At the r2SCAN+rVV10+SOC level, Sb at the Te position (site 3 of 4) in Cd₅ZnS₂Te₄ (P1) (1 out of 8) (remark: doubtful: it includes the strain energy of another functional's geometry) shows an energy of substitution of 1.6 eV. At the DFT-PBEsol level, PdRuF₆ (R-3) shows a formation energy of -1.5 eV/atom. According to DFT-PBEsol, the (11-20) face of YHfPt₄Ga₂ (P-6m2) (8.6 Å thick film) has a theoretical bandgap of 0.0 eV. According to DFT (LDA), Li₂RuBr₆ (R-3) has a mean atomic volume of 22 Å³/atom. According to LDA (VWN), Co₃Si (P6₃/mmc) has an electronic density of states near the Fermi level (within about 0.4 eV) of 1.379 states/eV per atom. At the MACE-MPA-0+D3(BJ) (machine-learned potential) level, Sn at the As position (6-fold site) in BaAs₂O₆ (C2/c) (1 out of 8) shows an energy of substitution of -0.2 eV. According to DFT-PBEsol, the (010) face of Zr₂CoS₄ (Cm) (5.4 Å thick film) has an EA of 4.5 eV. At the HSE12s+SOC level, a (110)-oriented slab of BaSr₂Zn (film thickness ~8 Å, plane indexed on the ordered lattice, Ca replacing the outermost Ba atoms) (remark: doubtful) shows an electronic density of states near the Fermi level (within about 0.2 eV) of 1.028 states/eV per atom. According to DFT-PBEsol, ilmenite-type LiNbO3 (R-3) has an elastic stiffness coefficient c44 of 21.67 GPa, a ν_VRH of 0.304, an aggregate compressional wave velocity VP of 5.643 km s⁻¹, a speed of sound (shear waves, polycrystal) of 2.993 km s⁻¹ and a Debye temperature from elastic wave velocities of 447.5 K. Measurements on LiNbO3 (R3c) find a longitudinal speed of sound of 6.57 km/s (acoustic velocity for backward Brillouin scattering) and a Debye temperature of 583 K (4 to 10 K, calorimetric, niobium-rich crystal, heat capacity). Measurements on LiNbO3 (trigonal, R3c) find a Poisson's ratio of 0.258 (single crystal, 293 K, Hill average of single-crystal constants, adiabatic, resonance) and a transverse speed of sound of 3.777 km/s (single crystal, 293 K, Hill average of single-crystal constants, adiabatic, resonance). At the r2SCAN+D3(BJ) level, P at the Te position (site 2 of 2) in Y₃SnTe₂ (C2/c) (1 out of 12) shows an energy of substitution of -0.4 eV. According to DFT (r2SCAN), a neutral S vacancy (site 2 of 2) in BaHf4S8 (R-3m) (26-atom cell) has an electronic density of states near the Fermi level (within about 0.4 eV) of 0.372 states/eV per atom. According to DFT (r2SCAN), the (010) face of Mo₃CoNi₂Si₃ (Imm2) (8.1 Å thick film) has an electronic density of states near the Fermi level (within about 0.2 eV) of 0.554 states/eV per atom.